Calculated properties

According to HISS, Sc₃Ag₂Cu in P3̄m1, No. 164 has an average DOS within approximately ±0.4 eV of the Fermi level of 0.536 states/eV per atom.